Simulation summary

compound  space group  system  theory  remark  result
Si  -  Ga_Si-V_Si complex, M_tot = 1 μ_B at q = 0, M_tot = 2 μ_B at q = -1  HSE06  the spin is unsure  generalised configuration coordinate offset ΔQ between the 0 and -1 charge states 3.27 amu^½ Å; max. atomic displacement, 0/-1 0.22 Å
4H-SiC  P63mc  Tc on Si's site, on the hexagonal site of Si, net spin 1 μB at charge 0 and 0 μB at charge -1  HSE06  -  generalised configuration coordinate offset ΔQ between the 0 and -1 charge states 0.62 amu^½ Å; max. atomic displacement, 0/-1 0.06 Å
β-Si3N4  P63/m  interstitial Ag, net spin 1 μB at charge -2 and 0 μB at charge -3  DD-r²SCAN  one charge is never the lowest (negative U)  generalised configuration coordinate offset ΔQ between the -2 and -3 charge states 1.21 amu^½ Å; max. atomic displacement, -2/-3 0.11 Å
monoclinic HfO2  P21/c  Sr on Hf's site, net spin 0 μB at charge 0 and 1 μB at charge -1, in a metastable form at charge -1  DD-r²SCAN  one charge is never the lowest (negative U)  generalised configuration coordinate offset ΔQ between the 0 and -1 charge states 6.66 amu^½ Å; max. atomic displacement, 0/-1 1.10 Å
GaN  -  As_N center, M_tot = 1 μ_B at q = +1, M_tot = 0 μ_B at q = 0  HSE06  -  generalised configuration coordinate offset ΔQ between the +1 and 0 charge states 1.39 amu^½ Å; max. atomic displacement, +1/0 0.08 Å
α-quartz SiO2  P3221  Os on Si's site, net spin 2 μB at charge 0 and 3 μB at charge -1, in a metastable form at charge 0  r²SCAN  -  generalised configuration coordinate offset ΔQ between the 0 and -1 charge states 3.49 amu^½ Å; max. atomic displacement, 0/-1 0.35 Å
InGaZnO₄  P2/m  Pt_Ga center, no cation disorder, net spin moment per supercell 1 μB in charge state 0 and 0 μB in charge state -1  DD-r²SCAN  -  generalised configuration coordinate offset ΔQ between the 0 and -1 charge states 3.60 amu^½ Å; max. atomic displacement, 0/-1 0.36 Å
monoclinic Ga₂O₃  -  Li_Ga center, on Ga bonded to 4 O at 1.84 Å on average, magnetization 1 μB per cell at charge -1 and 0 μB per cell at charge -2, not the lowest-energy form at charge -2  DD-r²SCAN  -  generalised configuration coordinate offset ΔQ between the -1 and -2 charge states 2.49 amu^½ Å; max. atomic displacement, -1/-2 0.21 Å
oxygen vacancy (V_O) in the vicinity of the SiO₂/Si(110) interface  -  within a-SiO₂, 0.2 Å beyond interface 1, first shell of 2 Si  HSE06  one site in one model; one charge is only metastable; not converged with the cell's size; this method missed its lab check; includes rebonding  mass-weighted structural difference between the equilibrium geometries in charge states +2 and 0 14.1 amu^½ Å